Within r2SCAN meta-GGA, Chevrel LiMo₆Se₈ (remark: the magnetic order is undecided) is found to have a net magnetic moment μ of 0.04 μ_B/atom.
cubic caesium tin chloride (Pm3̄m) was studied in r²SCAN+rVV10, where its net magnetic moment μ equals 0.00 μ_B/atom.
Within r²SCAN+rVV10, TlTe (thallium monotelluride) (P3̄m1) is found to have a net magnetic moment μ of 0.00 μ_B/atom.
Within r2SCAN meta-GGA, Zr8P7 (Fm-3m) is found to have a net magnetic moment μ of 0.00 μ_B/atom.
CaZr₂S₄ (C2/m) was studied in r2SCAN meta-GGA, where its net magnetic moment μ equals 0.00 μ_B/atom.
Within DFT (PBEsol), K₂NbSbO₆ (Fm3̄m) is found to have a net magnetic moment μ of 0.00 μ_B/atom.
K₂LiGaBi₂ (Ibam) was studied in r²SCAN+rVV10, where its net magnetic moment μ equals 0.00 μ_B/atom.
Li₈AlN (P3m1) was studied in r2SCAN meta-GGA, where its net magnetic moment μ equals 0.00 μ_B/atom.
Within r2SCAN meta-GGA, CuS (P-6m2) is found to have a net magnetic moment μ of 0.00 μ_B/atom.
PbWO4 (I41/amd) was studied in r2SCAN meta-GGA, where its net magnetic moment μ equals 0.00 μ_B/atom.
Within r²SCAN+rVV10, Ba₂VN₃ (P1̄) is found to have a net magnetic moment μ of 0.00 μ_B/atom.
Within r²SCAN+rVV10, LiHg₂AlCl₆ (P1) is found to have a net magnetic moment μ of 0.00 μ_B/atom.
Within r2SCAN meta-GGA, CaScRuH₆ (F4̄3m) is found to have a net magnetic moment μ of 0.07 μ_B/atom.
Within r2SCAN meta-GGA, HgIn₃ (R3̄m) is found to have a net magnetic moment μ of 0.00 μ_B/atom.
Within r²SCAN+rVV10, TcO₂F₃ (P2₁/c) is found to have a net magnetic moment μ of 0.00 μ_B/atom.
Within r2SCAN meta-GGA, CsTaO(OH)4 (Imm2) is found to have a net magnetic moment μ of 0.00 μ_B/atom.